Simulation summary

scalar-relativistic r²SCAN gives a pair of neutral N and Ar atoms in vacuum (lowest electronic state found) an energy of the highest occupied orbital at an internuclear distance of 0.8 Å of -3.71 eV, an energy of the highest occupied orbital at an internuclear distance of 0.9 Å of -3.86 eV, an energy of the highest occupied orbital at an internuclear distance of 1 Å of -4.08 eV, an energy of the highest occupied orbital at an internuclear distance of 1.1 Å of -4.29 eV, an energy of the highest occupied orbital at an internuclear distance of 1.2 Å of -4.44 eV and an energy of the highest occupied orbital at an internuclear distance of 1.3 Å of -4.54 eV.
scalar-relativistic r²SCAN gives a pair of neutral Mg and Pt atoms in vacuum (lowest electronic state found) an energy of the highest occupied orbital at an internuclear distance of 2 Å of -4.10 eV and an energy of the highest occupied orbital at an internuclear distance of 2.2 Å of -4.11 eV.
scalar-relativistic r²SCAN gives a pair of neutral C and P atoms in vacuum (lowest electronic state found) an energy of the highest occupied orbital at an internuclear distance of 1.3 Å of -8.10 eV and an energy of the highest occupied orbital at an internuclear distance of 1.4 Å of -7.84 eV.
scalar-relativistic r²SCAN gives a pair of neutral K and Hf atoms in vacuum (lowest electronic state found) an energy of the highest occupied orbital at an internuclear distance of 1.3 Å of -3.29 eV, an energy of the highest occupied orbital at an internuclear distance of 1.4 Å of -3.25 eV, an energy of the highest occupied orbital at an internuclear distance of 1.5 Å of -3.12 eV, an energy of the highest occupied orbital at an internuclear distance of 1.6 Å of -3.04 eV, an energy of the highest occupied orbital at an internuclear distance of 1.8 Å of -2.69 eV and an energy of the highest occupied orbital at an internuclear distance of 2 Å of -2.56 eV.
scalar-relativistic r²SCAN gives a pair of neutral Sb and Hf atoms in vacuum (lowest electronic state found) an energy of the highest occupied orbital at an internuclear distance of 0.9 Å of -5.06 eV, an energy of the highest occupied orbital at an internuclear distance of 1 Å of -4.30 eV, an energy of the highest occupied orbital at an internuclear distance of 1.1 Å of -4.90 eV, an energy of the highest occupied orbital at an internuclear distance of 1.2 Å of -4.94 eV, an energy of the highest occupied orbital at an internuclear distance of 1.3 Å of -4.46 eV and an energy of the highest occupied orbital at an internuclear distance of 1.4 Å of -3.86 eV.
scalar-relativistic r²SCAN gives a pair of neutral Se and In atoms in vacuum (lowest electronic state found) an energy of the highest occupied orbital at an internuclear distance of 0.3 Å of -2.15 eV, an energy of the highest occupied orbital at an internuclear distance of 0.35 Å of -2.27 eV, an energy of the highest occupied orbital at an internuclear distance of 0.45 Å of -1.87 eV, an energy of the highest occupied orbital at an internuclear distance of 0.5 Å of -3.09 eV, an energy of the highest occupied orbital at an internuclear distance of 0.6 Å of -2.25 eV and an energy of the highest occupied orbital at an internuclear distance of 0.7 Å of -2.34 eV.
scalar-relativistic r²SCAN gives an isolated pair of neutral Mg and Ir atoms (lowest electronic state found) an energy of the highest occupied orbital at an internuclear distance of 0.25 Å of -4.17 eV, an energy of the highest occupied orbital at an internuclear distance of 0.3 Å of -2.78 eV, an energy of the highest occupied orbital at an internuclear distance of 0.35 Å of -3.04 eV, an energy of the highest occupied orbital at an internuclear distance of 0.4 Å of -3.19 eV, an energy of the highest occupied orbital at an internuclear distance of 0.45 Å of -4.90 eV and an energy of the highest occupied orbital at an internuclear distance of 0.5 Å of -5.19 eV.
scalar-relativistic r²SCAN gives a pair of neutral Br and Rb atoms in vacuum (lowest electronic state found) an energy of the highest occupied orbital at an internuclear distance of 0.3 Å of -5.28 eV, an energy of the highest occupied orbital at an internuclear distance of 0.35 Å of -4.64 eV, an energy of the highest occupied orbital at an internuclear distance of 0.4 Å of -3.78 eV, an energy of the highest occupied orbital at an internuclear distance of 0.45 Å of -4.54 eV, an energy of the highest occupied orbital at an internuclear distance of 0.5 Å of -5.21 eV and an energy of the highest occupied orbital at an internuclear distance of 0.6 Å of -4.36 eV.
scalar-relativistic r²SCAN gives a pair of neutral S and Sc atoms in vacuum (lowest electronic state found) an energy of the highest occupied orbital at an internuclear distance of 1.6 Å of -3.73 eV, an energy of the highest occupied orbital at an internuclear distance of 1.8 Å of -4.01 eV and an energy of the highest occupied orbital at an internuclear distance of 2 Å of -4.31 eV.
scalar-relativistic r²SCAN predicts that a pair of neutral H and Ne atoms in vacuum (lowest electronic state found) has an energy of the highest occupied orbital at an internuclear distance of 0.6 Å of -3.07 eV, an energy of the highest occupied orbital at an internuclear distance of 0.7 Å of -3.14 eV, an energy of the highest occupied orbital at an internuclear distance of 0.8 Å of -3.26 eV, an energy of the highest occupied orbital at an internuclear distance of 0.9 Å of -3.50 eV, an energy of the highest occupied orbital at an internuclear distance of 1 Å of -3.90 eV and an energy of the highest occupied orbital at an internuclear distance of 1.1 Å of -4.44 eV.
scalar-relativistic r²SCAN gives an isolated pair of neutral Al and Ti atoms (lowest electronic state found) an energy of the highest occupied orbital at an internuclear distance of 1 Å of -3.15 eV, an energy of the highest occupied orbital at an internuclear distance of 1.1 Å of -3.19 eV, an energy of the highest occupied orbital at an internuclear distance of 1.2 Å of -2.94 eV, an energy of the highest occupied orbital at an internuclear distance of 1.3 Å of -2.79 eV, an energy of the highest occupied orbital at an internuclear distance of 1.4 Å of -2.73 eV and an energy of the highest occupied orbital at an internuclear distance of 1.5 Å of -3.65 eV.
scalar-relativistic r²SCAN predicts that an isolated pair of neutral O and Xe atoms (lowest electronic state found) has an energy of the highest occupied orbital at an internuclear distance of 0.2 Å of -2.60 eV, an energy of the highest occupied orbital at an internuclear distance of 0.25 Å of -2.82 eV, an energy of the highest occupied orbital at an internuclear distance of 0.3 Å of -3.28 eV, an energy of the highest occupied orbital at an internuclear distance of 0.35 Å of -3.93 eV, an energy of the highest occupied orbital at an internuclear distance of 0.4 Å of -4.16 eV and an energy of the highest occupied orbital at an internuclear distance of 0.45 Å of -3.95 eV.
scalar-relativistic r²SCAN predicts that a pair of neutral P and Rh atoms in vacuum (lowest electronic state found) has an energy of the highest occupied orbital at an internuclear distance of 0.5 Å of -5.23 eV, an energy of the highest occupied orbital at an internuclear distance of 0.6 Å of -5.82 eV, an energy of the highest occupied orbital at an internuclear distance of 0.7 Å of -5.69 eV, an energy of the highest occupied orbital at an internuclear distance of 0.8 Å of -5.05 eV, an energy of the highest occupied orbital at an internuclear distance of 0.9 Å of -4.72 eV and an energy of the highest occupied orbital at an internuclear distance of 1 Å of -4.28 eV.
scalar-relativistic r²SCAN gives a pair of neutral H and Co atoms in vacuum (lowest electronic state found) an energy of the highest occupied orbital at an internuclear distance of 0.25 Å of -3.20 eV, an energy of the highest occupied orbital at an internuclear distance of 0.3 Å of -3.14 eV, an energy of the highest occupied orbital at an internuclear distance of 0.35 Å of -3.11 eV, an energy of the highest occupied orbital at an internuclear distance of 0.4 Å of -5.46 eV, an energy of the highest occupied orbital at an internuclear distance of 0.45 Å of -5.51 eV and an energy of the highest occupied orbital at an internuclear distance of 0.5 Å of -5.53 eV.
scalar-relativistic r²SCAN gives an isolated pair of neutral Te and La atoms (lowest electronic state found) an energy of the highest occupied orbital at an internuclear distance of 1.4 Å of -2.96 eV, an energy of the highest occupied orbital at an internuclear distance of 1.5 Å of -3.06 eV, an energy of the highest occupied orbital at an internuclear distance of 1.6 Å of -2.84 eV, an energy of the highest occupied orbital at an internuclear distance of 1.8 Å of -3.17 eV, an energy of the highest occupied orbital at an internuclear distance of 2 Å of -3.35 eV and an energy of the highest occupied orbital at an internuclear distance of 2.2 Å of -3.43 eV.
scalar-relativistic r²SCAN gives a pair of neutral Rb and Zr atoms in vacuum (lowest electronic state found) an energy of the highest occupied orbital at an internuclear distance of 2.2 Å of -2.94 eV, an energy of the highest occupied orbital at an internuclear distance of 2.4 Å of -2.89 eV, an energy of the highest occupied orbital at an internuclear distance of 2.6 Å of -2.87 eV, an energy of the highest occupied orbital at an internuclear distance of 2.8 Å of -2.85 eV and an energy of the highest occupied orbital at an internuclear distance of 3 Å of -2.75 eV.